Simulation summary

Q: What does r2SCAN+rVV10 give for ice XI (dihydrogen monoxide)?
A: The average atomic basin volume of hydrogen from Bader analysis is 1.7 Å^3 and the average atomic basin volume of oxygen from Bader analysis is 19.5 Å^3.

Q: What does r2SCAN give for Sc3Zr2Ag3 (space group Immm, #71)?
A: The average atomic basin volume of scandium from Bader analysis is 12.6 Å^3, the average atomic basin volume of zirconium from Bader analysis is 23.3 Å^3 and the average atomic basin volume of silver from Bader analysis is 27.6 Å^3.

Q: What does r2SCAN give for TiVMn2As4 (space group P2/m, #10)?
A: The average atomic basin volume of titanium from Bader analysis is 10.4 Å^3, the average atomic basin volume of vanadium from Bader analysis is 10.9 Å^3, the average atomic basin volume of manganese from Bader analysis is 11.6 Å^3 and the average atomic basin volume of arsenic from Bader analysis is 23.5 Å^3.

Task: estimate the r2SCAN result for SrRu2GeP (space group I4mm, #107).
Answer: average atomic basin volume of strontium from Bader analysis 17.8 Å^3, average atomic basin volume of ruthenium from Bader analysis 18.4 Å^3, average atomic basin volume of germanium from Bader analysis 19.1 Å^3 and average atomic basin volume of phosphorus from Bader analysis 18.4 Å^3

Task: estimate the r2SCAN+rVV10 result for SrSnGe2S6 (space group C2/c).
Answer: average atomic basin volume of strontium from Bader analysis 18.3 Å^3, average atomic basin volume of tin from Bader analysis 24.6 Å^3, average atomic basin volume of germanium from Bader analysis 13.5 Å^3 and average atomic basin volume of sulfur from Bader analysis 30.2 Å^3

Task: estimate the r2SCAN result for RhIrO4 (space group I41md).
Answer: average atomic basin volume of rhodium from Bader analysis 11.0 Å^3, average atomic basin volume of iridium from Bader analysis 11.7 Å^3 and average atomic basin volume of oxygen from Bader analysis 10.1 Å^3

Task: estimate the r2SCAN result for Hf2ZrNiPd3As4 (space group Pm, #6).
Answer: average atomic basin volume of hafnium from Bader analysis 13.8 Å^3, average atomic basin volume of zirconium from Bader analysis 13.7 Å^3, average atomic basin volume of nickel from Bader analysis 13.0 Å^3, average atomic basin volume of palladium from Bader analysis 18.0 Å^3 and average atomic basin volume of arsenic from Bader analysis 20.9 Å^3

Task: estimate the r2SCAN+U+rVV10 result for FePtBr6 (space group C2/c, #15).
Answer: average atomic basin volume of iron from Bader analysis 11.8 Å^3, average atomic basin volume of platinum from Bader analysis 16.1 Å^3 and average atomic basin volume of bromine from Bader analysis 31.6 Å^3

Task: estimate the r2SCAN+rVV10 result for platinic oxide (PtO2) (space group R-3m, #166).
Answer: average atomic basin volume of platinum from Bader analysis 13.1 Å^3 and average atomic basin volume of oxygen from Bader analysis 11.2 Å^3

Task: estimate the r2SCAN result for MnFeRhGa (space group P-4m2).
Answer: average atomic basin volume of manganese from Bader analysis 10.8 Å^3, average atomic basin volume of iron from Bader analysis 12.1 Å^3, average atomic basin volume of rhodium from Bader analysis 17.5 Å^3 and average atomic basin volume of gallium from Bader analysis 12.6 Å^3

Q: What does r2SCAN+U give for Ra2LuMoO6 (space group Immm, #71)?
A: The average atomic basin volume of radium from Bader analysis is 24.6 Å^3, the average atomic basin volume of lutetium from Bader analysis is 11.5 Å^3, the average atomic basin volume of molybdenum from Bader analysis is 9.3 Å^3 and the average atomic basin volume of oxygen from Bader analysis is 13.3 Å^3.

Task: estimate the r2SCAN+rVV10 result for BaCaBi3 (space group Pnna, #52).
Answer: average atomic basin volume of barium from Bader analysis 29.4 Å^3, average atomic basin volume of calcium from Bader analysis 16.1 Å^3 and average atomic basin volume of bismuth from Bader analysis 43.0 Å^3

Task: estimate the r2SCAN+rVV10 result for K2U2TiTe6 (space group C2/m, #12).
Answer: average atomic basin volume of potassium from Bader analysis 22.9 Å^3, average atomic basin volume of uranium from Bader analysis 23.2 Å^3, average atomic basin volume of titanium from Bader analysis 12.5 Å^3 and average atomic basin volume of tellurium from Bader analysis 47.6 Å^3

Task: estimate the r2SCAN+rVV10 result for Fr3Rb2AuSb2 (space group R-3m, #166).
Answer: average atomic basin volume of francium from Bader analysis 44.2 Å^3, average atomic basin volume of rubidium from Bader analysis 30.9 Å^3, average atomic basin volume of gold from Bader analysis 34.9 Å^3 and average atomic basin volume of antimony from Bader analysis 57.7 Å^3

Q: What does r2SCAN give for Nb2Ru5Ge (space group Pbam, #55)?
A: The average atomic basin volume of niobium from Bader analysis is 12.0 Å^3, the average atomic basin volume of ruthenium from Bader analysis is 15.8 Å^3 and the average atomic basin volume of germanium from Bader analysis is 13.3 Å^3.

Task: estimate the r2SCAN result for SbTe3O8 (space group Ia-3).
Answer: average atomic basin volume of antimony from Bader analysis 11.3 Å^3, average atomic basin volume of tellurium from Bader analysis 18.5 Å^3 and average atomic basin volume of oxygen from Bader analysis 14.8 Å^3

Task: estimate the r2SCAN+rVV10 result for La7RuCl12 (space group R-3).
Answer: average atomic basin volume of lanthanum from Bader analysis 23.6 Å^3, average atomic basin volume of ruthenium from Bader analysis 32.8 Å^3 and average atomic basin volume of chlorine from Bader analysis 34.7 Å^3

Task: estimate the r2SCAN result for Nb5Ge2As (space group I4/mcm, #140).
Answer: average atomic basin volume of niobium from Bader analysis 15.7 Å^3, average atomic basin volume of germanium from Bader analysis 17.3 Å^3 and average atomic basin volume of arsenic from Bader analysis 20.4 Å^3

Task: estimate the r2SCAN+rVV10 result for Ba2SbCl (space group Pnma, #62).
Answer: average atomic basin volume of barium from Bader analysis 30.1 Å^3, average atomic basin volume of antimony from Bader analysis 60.6 Å^3 and average atomic basin volume of chlorine from Bader analysis 35.7 Å^3

Q: What does r2SCAN+rVV10 give for RbNa2GaP2 (space group Ibam)?
A: The average atomic basin volume of rubidium from Bader analysis is 30.1 Å^3, the average atomic basin volume of sodium from Bader analysis is 11.0 Å^3, the average atomic basin volume of gallium from Bader analysis is 15.5 Å^3 and the average atomic basin volume of phosphorus from Bader analysis is 43.0 Å^3.

Task: estimate the r2SCAN+U result for Mn11Ta4O21 (space group P-3c1, #165).
Answer: average atomic basin volume of manganese from Bader analysis 10.3 Å^3, average atomic basin volume of tantalum from Bader analysis 9.1 Å^3 and average atomic basin volume of oxygen from Bader analysis 13.1 Å^3

Q: What does r2SCAN give for TiMnSn (space group P63/mmc)?
A: The average atomic basin volume of titanium from Bader analysis is 12.7 Å^3, the average atomic basin volume of manganese from Bader analysis is 15.4 Å^3 and the average atomic basin volume of tin from Bader analysis is 24.8 Å^3.

Task: estimate the r2SCAN+rVV10 result for C8H15N5O8 (space group P-1, #2).
Answer: average atomic basin volume of carbon from Bader analysis 5.5 Å^3, average atomic basin volume of hydrogen from Bader analysis 3.3 Å^3, average atomic basin volume of oxygen from Bader analysis 16.2 Å^3 and average atomic basin volume of nitrogen from Bader analysis 14.6 Å^3

Q: What does r2SCAN+U give for Ag2MnFe2(PO4)3 (space group C2/c, #15)?
A: The average atomic basin volume of silver from Bader analysis is 17.9 Å^3, the average atomic basin volume of manganese from Bader analysis is 10.2 Å^3, the average atomic basin volume of iron from Bader analysis is 8.5 Å^3, the average atomic basin volume of phosphorus from Bader analysis is 2.7 Å^3 and the average atomic basin volume of oxygen from Bader analysis is 13.0 Å^3.